Computed values

* ZrSi2 (Cmcm, no. 63), interstitial osmium diffusion, with b the longest axis and c the shortest: PBEsol on r²SCAN geometries (remark: not checked against measurements) migration barrier (along [100]) 3.61 eV, upper bound on the migration barrier (within the (010) plane) 3.71 eV, upper bound on the migration barrier (in all three dimensions) 6.33 eV, solution energy at the highest saddle (against bulk Os) 3.59 eV
* Si3H8/NiSi2(111) (Si-terminated, Si precoverage 15.6 nm⁻²), lateral cell area: 1.15 nm²: RPBE//rev-vdW-DF2 (remark: the same calculation in rev-vdW-DF2 missed its lab check on clean surfaces) adsorption energy (negative if bound) 0.31 eV, change in adsorption energy from the clean surface (positive if weaker) 0.02 eV
* gaseous VCl3(NHMe), name: trichloro(methylamido)vanadium: G0W0@ωB97X-D3(BJ)//ωB97X-D3(BJ) (remark: not checked against measurements) binding energy of occupied level 19 (counted from the highest, with levels of like energy grouped) 28.1 eV
* V-doped Σ5 (310)[001] symmetric tilt grain boundary of bcc Mo, Mo substitutional site, 2.1 Å off the boundary plane, 1 solute/0.78 nm²: r²SCAN (remark: this method missed its lab check) segregation energy from a substitutional site in bulk Mo (negative if bound) 0.14 eV